Calculated properties

A free-standing 2D crystal of SnGeSe3S was studied in PBEsol, where its average nearest-neighbour interatomic distance equals 2.535 angstrom, its thickness between the outermost atoms equals 3.148 angstrom, its a-axis length equals 7.291 angstrom, its lattice constant b equals 12.65 angstrom, its mean nearest-neighbour (NN) distance of selenium for a coordination number of 3 equals 2.617 angstrom and its mean nearest-neighbour (NN) distance of sulfur for a coordination number of 3 equals 2.533 angstrom. AgCuAl2 (100) (Imm2) (film thickness 5.8 Å) was studied in PBE, where its average nearest-neighbour interatomic distance equals 2.530 angstrom, its geometric slab thickness excluding atomic radii equals 5.129 angstrom and its shortest interatomic distance d_min equals 2.497 angstrom. Within PBE, CoNiSi2 (010) (Pmc21) (film thickness 5.8 Å) is found to have an average nearest-neighbour interatomic distance of 2.229 angstrom, a geometric slab thickness excluding atomic radii of 4.836 angstrom and a shortest interatomic distance d_min of 2.198 angstrom. Within rev-vdW-DF2, a free-standing 2D crystal of GeBi2Te4 (R3m) (number of layers: 2) is found to have an average nearest-neighbour interatomic distance of 3.034 angstrom, a thickness between the outermost atoms of 25.30 angstrom and an average layer spacing d_avg of 14.04 angstrom. Within r2SCAN+D3(BJ), a sheet of In2TeSe (P3m1) (3 layers) is found to have an average nearest-neighbour interatomic distance of 2.742 angstrom, a thickness between the outermost atoms of 22.73 angstrom and an average layer spacing d_avg of 8.652 angstrom. Ge3SSeTe (010) (Cm) (film thickness 10.0 Å) was studied in PBE, where its average nearest-neighbour interatomic distance equals 2.542 angstrom, its geometric slab thickness excluding atomic radii equals 8.414 angstrom and its shortest interatomic distance d_min equals 2.288 angstrom. Within PBEsol, a (0001) film of Fe (about 10 Å thick, with Ru for the outermost Fe) is found to have an average nearest-neighbour interatomic distance of 2.407 angstrom, a thickness between the outermost atoms of 8.004 angstrom and a separation between a replacement atom and the closest atom in the rest of the thin film of 2.496 angstrom. Na2Au (101) (I4/mcm) (film thickness 6.5 Å) was studied in LDA, where its average nearest-neighbour interatomic distance equals 2.827 angstrom, its geometric slab thickness excluding atomic radii equals 5.189 angstrom and its shortest interatomic distance d_min equals 2.716 angstrom. Nb2CN (11-20) (P3m1) (film thickness 6.5 Å) was studied in PBEsol, where its average nearest-neighbour interatomic distance equals 1.979 angstrom, its geometric slab thickness excluding atomic radii equals 4.949 angstrom and its shortest interatomic distance d_min equals 1.938 angstrom. Within PBE, the (001) surface of Ca2Sn (Pnma) (9.6 Å film) is found to have an average nearest-neighbour interatomic distance of 3.197 angstrom, a geometric slab thickness excluding atomic radii of 8.695 angstrom and a shortest interatomic distance d_min of 3.110 angstrom. Zr2CN (10-10) (R-3m) (film thickness 5.7 Å) was studied in PBE, where its average nearest-neighbour interatomic distance equals 2.102 angstrom, its geometric slab thickness excluding atomic radii equals 4.287 angstrom and its shortest interatomic distance d_min equals 2.063 angstrom. Within PBEsol, BaSr2O3 (10-10) (P-3m1) (film thickness 9.6 Å) is found to have an average nearest-neighbour interatomic distance of 2.389 angstrom, a geometric slab thickness excluding atomic radii of 7.892 angstrom and a shortest interatomic distance d_min of 2.289 angstrom. The (010) surface of orthorhombic PtSi (Pnma) (9.1 Å film) was studied in PBE, where its average nearest-neighbour interatomic distance equals 2.396 angstrom, its geometric slab thickness excluding atomic radii equals 7.198 angstrom and its shortest interatomic distance d_min equals 2.355 angstrom. Within PBEsol, AgPbSn (110) (Fmmm) (film thickness 9.9 Å) is found to have an average nearest-neighbour interatomic distance of 2.903 angstrom, a geometric slab thickness excluding atomic radii of 9.027 angstrom and a shortest interatomic distance d_min of 2.813 angstrom. Ga2AlP2As (010) (Cm) (film thickness 7.8 Å) was studied in PBEsol, where its average nearest-neighbour interatomic distance equals 2.350 angstrom, its geometric slab thickness excluding atomic radii equals 6.478 angstrom and its shortest interatomic distance d_min equals 2.322 angstrom. InGaN2 (10-10) (R-3m) (film thickness 5.5 Å) was studied in PBE, where its average nearest-neighbour interatomic distance equals 1.984 angstrom, its geometric slab thickness excluding atomic radii equals 7.880 angstrom and its shortest interatomic distance d_min equals 1.817 angstrom.